Simulation summary

At the DD-r²SCANH level, NaLiH2S2O8 (space group P1) shows a calculated band gap Eg of 10.62 eV.
According to r²SCAN, FeMn3Si (space group P213) has a calculated band gap Eg of 0.00 eV.
According to HSE06, AlInBaSe4 (space group Ama2) has a calculated band gap Eg of 3.35 eV.
According to HSE06, Ge3TeSe2 (space group R3m) has a calculated band gap Eg of 0.15 eV.
At the PBE level, U2CaRbSe4 (space group R-3m) shows a calculated band gap Eg of 0.00 eV.
At the r²SCAN level, Ag2AcBS4 (space group I-42m) shows a calculated band gap Eg of 1.03 eV.
According to HSE06, BeNaF3 (space group P212121) has a calculated band gap Eg of 9.63 eV.
At the r²SCAN level, SnBaAg2Te4 (space group I222) shows a calculated band gap Eg of 0.00 eV.
At the G0W0 with spin-orbit coupling level, KSbF6 (space group Ia-3) shows a calculated band gap Eg of 10.71 eV.
At the HSE06 level, PtPoI8 (space group C2) shows a calculated band gap Eg of 1.46 eV.
According to HSE06, Cd4TlAsSe4 (space group Imm2) has a calculated band gap Eg of 0.79 eV.
According to HSE06, BeCa2P2 (space group Ibam) has a calculated band gap Eg of 1.50 eV.
At the HSE06 level, AgBr (space group P63/mmc) shows a calculated band gap Eg of 2.50 eV. Measurements on AgBr (Fm-3m) find a band gap of 2.8 eV.
According to HSE06, ordered Cs1.5Li1.5As (space group P-62m) has a calculated band gap Eg of 0.66 eV.
According to HSE06, BiAgLi2 (space group Cmcm) has a calculated band gap Eg of 0.47 eV.
At the HSE06 level, CrKO2 (space group R-3m) shows a calculated band gap Eg of 4.82 eV.